trigonal Nb2MoRu9 (P-3m1) by HSEsol → density of states within about 0.4 eV of the Fermi level 0.806 states/eV per atom, highest zone-centre vibration of the computed cell 231.7 cm⁻¹
triclinic PbHg2MgTe3S (P1) by r2SCAN → volume 34 Å³/atom
rhombohedral BaTiO3 (R3m), uniaxial [1-100] strain of -2.4%, laterally clamped by optB88-vdW → theoretical smallest direct gap 2.400 eV [observed: unstrained BaTiO3 (P4mm): smallest direct gap 3.05 eV (298 K, optical absorption)]
rhombohedral BaVO2 (R-3m) by MS-B86bl (remark: not the ground state; doubtful: it includes the strain energy of another functional's geometry) → formation energy -2.0 eV/atom
rhombohedral Mg2SeTe (R3m), ε_biax = -3.6% in the (0001) plane by PBEsol → energy relative to the unstrained cell 17.78 meV/atom, mean in-plane stress, positive in tension -2.742 GPa
orthorhombic AuSn2 (Pnnm), ε_biax = +1.5% in the (010) plane by PET-OMat-S (machine-learned potential) (remark: doubtful: it relaxed to a cell whose proportions differ from the given one's by over 8%) → energy relative to the unstrained cell 1.714 meV/atom, mean in-plane stress, positive in tension 0.569 GPa
TiZrSnS6 (Cm), +0.8% biaxial strain in the (001) plane by MACE-MPA-0+D3(BJ) (machine-learned potential) (remark: without LO-TO splitting) → highest zone-center phonon 335 cm-1
anatase TiO2, strained +3% in shear between [001] and [100] by PBEsol → mean electronic relative permittivity 6.663, long-wavelength refractive index (mean over directions) 2.581 [observed: unstrained TiO2 (anatase, I41/amd): electronic permittivity 6.25 (at 600 nm), refractive index 2.55 (powder)]